Simulation summary

Task: estimate the r²SCAN with HSE06 band edges result for Sc-site Mg in AgScS$_{2}$ (space group P$\bar{3}$m1).
Answer: (0/1−) CTL above the VBM 0.01 eV and (0/1−) CTL below the CBM 1.92 eV

Task: estimate the r²SCAN result for a (110)-oriented Gd$_{2}$ZrO$_{5}$ surface (space group Cmcm) (terminated by 2 O, with O beneath).
Answer: local magnetic moment of the topmost Gd atoms 6.81 μB

Task: estimate the r²SCAN with HSE06 band edges result for Ga-site Mg in Ga$_{4}$SiO$_{8}$ (space group C2/m) (site 4i at 0.24 0 0.64) (remark: further charges may be stable).
Answer: ZPL position for electron capture by a center of charge 0 3.29 eV, lattice relaxation energy for electron capture by the 0 charge state 1.18 eV, ⟨ħω⟩ (e⁻ capture, initial q = 0) 71 meV, lower-bound Huang-Rhys factor for capture of an electron by the defect with charge 0 16.6, classical barrier for electron capture by multiphonon emission at a center of charge 0 0.95 eV and vertical emission energy for radiative electron capture by the 0 state 2.11 eV

Task: estimate the r²SCAN result for P2O5 (space group Fdd2).
Answer: heat of formation -2.11 eV per atom
Measurements on it find a formation enthalpy of -3096 kJ/mol for P4O10 (orthorhombic, 298 K).

Q: What does r²SCAN give for a (112)-oriented La$_{2}$Ni$_{4}$GaP$_{3}$ surface (space group P$\bar{4}$m2) (NiP-terminated, with La$_{2}$Ni$_{2}$GaP beneath)?
A: The workfunction is 3.55 eV.

Task: estimate the r²SCAN result for a (10$\bar{1}$1)-oriented ScHfN$_{2}$ surface (space group R$\bar{3}$m) (terminated by a half-occupied layer of Sc, with N beneath).
Answer: average surface stress (f$_{xx}$ + f$_{yy}$)/2 (positive in tension) 0.9 N/m

Task: estimate the r²SCAN result for the (211) surface of La2NbO5 (space group I4/m) (ending in O (out of 4 O) over 3 O (out of 4 O) and Nb).
Answer: position of filled surface states above the valence band edge 1.38 eV and average surface stress (f$_{xx}$ + f$_{yy}$)/2 (positive in tension) 0.8 N/m

Task: estimate the HSE result for a Zr-on-Ge antisite defect in Zr$_{3}$GeO$_{8}$ (space group I$\bar{4}$2m).
Answer: (2+/0) CTL above the VBM 0.75 eV and (2+/0) CTL below the CBM 4.97 eV

Q: What does HSE give for Zn on Li's site in Li2O (space group Fm-3m)?
A: The (1+/0) CTL above the VBM is 5.62 eV, the (1+/0) CTL below the CBM is 1.04 eV, the (0/1−) CTL above the VBM is 5.94 eV and the (0/1−) CTL below the CBM is 0.71 eV.

Q: What does r²SCAN+rVV10 give for the (100) surface of Ba2YInTe5 (space group Cmc21) (ending in Ba2YInTe5 over Ba2YInTe5)?
A: The surface formation energy is 0.72 J/m2.

Task: estimate the r²SCAN result for the Ca-Li pair (Ca$_{\mathrm{Al}}$–Li$_{\mathrm{Al}}$) in wurtzite aluminium nitride.
Answer: binding energy for Ca$_{\mathrm{Al}}^{0}$ + Li$_{\mathrm{Al}}^{0}$ → (Ca$_{\mathrm{Al}}$-Li$_{\mathrm{Al}}$)$^{0}$ (energy released on pairing) 0.63 eV, binding energy for Ca$_{\mathrm{Al}}^{1-}$ + Li$_{\mathrm{Al}}^{1-}$ → (Ca$_{\mathrm{Al}}$-Li$_{\mathrm{Al}}$)$^{2-}$ (energy released on pairing) -0.05 eV and binding energy for Ca$_{\mathrm{Al}}^{1-}$ + Li$_{\mathrm{Al}}^{2-}$ → (Ca$_{\mathrm{Al}}$-Li$_{\mathrm{Al}}$)$^{3-}$ (energy released on pairing) -0.87 eV

Q: What does r²SCAN with HSE06 band edges give for a F vacancy in aluminium trifluoride (space group P4/nmm) (site 8j at 0.12 0.12 0.09, in the growth that favours it most)?
A: The formation energy at the VBM for charge state +1 is -5.39 eV, the formation energy at the VBM for charge state 0 is 2.16 eV and the formation energy at the VBM for charge state -1 is 9.88 eV.